trigonal La2Au2GeIn (No. 156), uniaxially strained by +3% along [1-100] by r²SCAN -> volume per atom 25.4 Å³ per atom
trigonal WHfN2 (No. 156) by GGA-PBE (remark: doubtful) -> average electron speed at the Fermi level 2.250 10⁵ m/s
rhombohedral ZnMgGe2O6 (No. 146) by SevenNet-l3i5 (machine-learned potential) -> elastic constant C44 47.17 GPa, νH 0.309, vL (polycrystal) 6.886 km s⁻¹, transverse acoustic velocity vT in polycrystalline form 3.623 km s⁻¹, θD^el 555.7 K
SnHfSe4, free-standing 2D crystal, same cell size and shape as HfSnS4 by GGA-PBE -> calculated energy band gap 0.00 eV
tetragonal Au4LaNaO8 (No. 82) by GGA-PBEsol -> electron effective mass 1.66 m0
rhombohedral Hf3Si3N8 (No. 166) by HSE06@PBE -> calculated energy band gap 2.56 eV
monoclinic SnCdO3 (No. 12), (001) plane strained biaxially by -3.6%, remaining dimensions unchanged by GGA-PBEsol -> electron effective mass 0.15 m0
HgZnGa4S8 (C2), at 1.5 GPa by PET-OMAD-S (machine-learned potential) -> volume per atom 20.3 Å³ per atom
tetragonal SnCuO2 (No. 99), uniaxially strained by -3% along [100] by PBE+D3(BJ) -> unit-cell edge length c 4.114 Å, density 5.913 g/cc, mean distance to the closest neighbouring atom 2.013 Å, minimum first-shell distance around O 1.915 Å, longest O bond length in the first coordination shell 1.981 Å, mean strain normal to the load axis 1.497 %
AlB2-type MgB2 (P6/mmm), +1.5% uniaxial strain along [1-100] by r²SCAN -> minimum optical phonon frequency ω_min at the Γ point (imaginary modes negative) 333.9 cm^-1
orthorhombic ordered Ga0.25Al0.75As (No. 38) by PET-MAD-S 1.6 (machine-learned potential) -> minimum optical phonon frequency ω_min at the Γ point (imaginary modes negative) 66.39 cm^-1
β-Ti3Au (Pm-3n), -1% biaxial strain in the (001) plane by EAM (force field) -> strain energy Es 2.559 meV per atom, average in-plane normal stress (+ tensile, − compressive) -2.273 GPa
rhombohedral Cd5SSe2Te2 (No. 160), uniaxially strained by -0.5% along [0001] by Stillinger-Weber (force field) -> strain energy Es 0.178 meV per atom, uniaxial stress σ (positive in tension) -0.388 GPa
rocksalt PbSe, uniaxial [110] strain of +1.6%, laterally clamped by DFT-LDA -> calculated energy band gap 0.00 eV [measured: unstrained PbSe (Fm-3m): band gap = 0.28 eV (300 K)]
monoclinic Hg2Zn2Se3Te (No. 6), at 2 GPa by GGA-PBEsol -> lattice parameter along the a axis 6.949 Å, b lattice parameter 4.151 Å, unit-cell edge length c 7.173 Å, density 7.196 g/cc, mean distance to the closest neighbouring atom 2.509 Å, minimum first-shell distance around Te 2.588 Å
orthorhombic ordered ZnS0.5Se0.5 (No. 31), biaxially strained by -0.8% in the (010) plane by vdW-DF-cx -> strain energy Es 1.099 meV per atom, average in-plane normal stress (+ tensile, − compressive) -1.021 GPa